{"formula": "ferroelectric orthorhombic hafnium oxide", "case": "vacancy on the O sublattice paired with Hf-site Ti (V_O–Ti_Hf), charge +1, spin 1/2, on the O site with 4 Hf at a mean 2.18 Å, about C1 symmetry, nucleus: O with 3 Hf at 2.03 to 2.13 Å, 2.99 Å from the atom with the most spin", "xc": "r2SCAN on HSE06 geometries", "remark": "the electron may be partly the host's own", "quadrupole coupling eQVzz/h of ¹⁷O [MHz]": 1.57, "net spin on the atom (in its Voronoi cell) [electrons]": 0.005}
{"formula": "α-alumina", "case": "Al-site Mn (Mn_Al), charge 0, spin 2, about C1 symmetry, nucleus: O with 3 Al at 1.87 to 2.00 Å and 1 Mn at 1.88 Å, 1.88 Å from the atom with the most spin", "xc": "DD-PBE0 on HSE06 geometries", "remark": "the sign means little, as η is near 1", "quadrupole coupling eQVzz/h of ¹⁷O [MHz]": 2.89}
{"formula": "monoclinic zirconia", "case": "Zr-site Os (Os_Zr), charge +3, spin 1/2, about C1 symmetry, nucleus: O with 1 Os at 1.94 Å and 3 Zr at 2.28 to 2.49 Å, 1.94 Å from the atom with the most spin", "xc": "r2SCAN on HSE06 geometries", "quadrupole coupling eQVzz/h of ¹⁷O [MHz]": -6.32, "net spin on the atom (in its Voronoi cell) [electrons]": 0.085}